Simulation summary

According to BEEF-vdW, rhombohedral Gd₄O₉Sr₃ (#146) has a highest spin moment of any atom of 6.765 μB.

According to HISS, a tetragonal Co₂Ga₂Sr(1 0 0) slab (#139) (8.3-Å-thick slab) has a highest spin moment of any atom of 1.873 μB.

According to SOGGA, hexagonal Br₃MnRb (#194) (remark: not the ground state) has a highest spin moment of any atom of 4.362 μB. In experiments on Br3MnRb (P63/mmc), the ordered moment is 3.6 μB (CsNiCl3 type, for Mn, extrapolated to 0 K, neutron diffraction).

At the HISS level, a sheet of VSnS4 (C2/m) (2 layers) (remark: doubtful: the cells may be in different spin or electronic states, so their differences needn't come from the stated change) shows a highest spin moment of any atom of 1.113 μB.

At the DFT (PBEsol) level, the (100) surface of NpFe2Si2 (I4/mmm) (7.8 Å film) (remark: doubtful: the result may have an error that comes from the set-up or the analysis) shows a highest spin moment of any atom of 3.352 μB.

According to HSEsol, a sheet of Zr3VS8 (R-3m) (1 layer) has a highest spin moment of any atom of 1.053 μB.

At the r2SCAN meta-GGA level, a monoclinic MnO₄Ti(0 0 1) slab (#13) (9.7-Å-thick slab) (remark: not the ground state) shows a highest spin moment of any atom of 2.578 μB.

At the DFT (PBEsol) level, Cs replacing Ba (CsBa) (12-fold site) in trigonal Ba₃Nb₂O₉Sr (#164) (1 out of 9) (remark: doubtful: this method may have relaxed the cell to another structure than the given one) shows a highest spin moment of any atom of 0.057 μB.

At the DFT-LDA level, rhombohedral B₂MnO₆Ti (#148) shows a highest spin moment of any atom of 4.417 μB.

At the HSE06 hybrid DFT level, a monoclinic CuF₆NiSr(1 0 0) slab (#5) (8.1-Å-thick slab) shows a highest spin moment of any atom of 1.789 μB.

At the DFT (PBEsol) level, matlockite-type ClGdO shows a highest spin moment of any atom of 6.853 μB.

According to r2SCAN+rVV10, a rhombohedral CuFeO₃(0001) slab (#148) (9.1-Å-thick slab) (remark: not the ground state) has a highest spin moment of any atom of 1.974 μB.

At the HISS level, the (100) surface of Sr2MnTeO6 (I4/m) (8.4 Å film) (remark: not the ground state) shows a highest spin moment of any atom of 3.487 μB.

At the r2SCAN meta-GGA level, orthorhombic Na₃O₄Pu (#69) shows a highest spin moment of any atom of 3.432 μB.

At the r2SCAN+rVV10 level, A-site-ordered perovskite CaCu₃Mn₄O₁₂ (remark: doubtful: the cells may be in different spin or electronic states, so their differences needn't come from the stated change) shows a highest spin moment of any atom of 2.689 μB.

According to DFT (PBEsol), orthorhombic BiFe₂O₆Sc (#38) (remark: not the ground state) has a highest spin moment of any atom of 3.647 μB.

According to r2SCAN+rVV10, Cr4MoWS4Se8 (Cm) has a highest spin moment of any atom of 2.497 μB.

According to DFT (PBEsol), tetragonal F₆Li₂V (#136) has a highest spin moment of any atom of 0.811 μB.

According to r2SCAN meta-GGA, BaAgCrTe3 (P21/m) has a highest spin moment of any atom of 3.323 μB.

At the HSE06 hybrid DFT level, the (110) surface of SrCuMnSe3 (Cmcm) (7.5 Å film) shows a highest spin moment of any atom of 4.333 μB.

At the revPBE0 level, Cd replacing Na (CdNa) in tetragonal MgNaSb (#129) (6.25% Cd doping) shows a highest spin moment of any atom of 0.191 μB.

According to HSE06+D3(BJ), orthorhombic S₃SeVW (#44) has a highest spin moment of any atom of 1.168 μB.

According to WC, monoclinic BaO₈V₃ (#11) has a highest spin moment of any atom of 0.783 μB.

According to r2SCAN meta-GGA, a neutral H interstitial defect (Hᵢ) in trigonal F₆HfLi₂ (#162) (27-site supercell) (remark: doubtful: the cell's symmetry or starting geometry may have kept it from a lower structure) has a highest spin moment of any atom of 0.122 μB.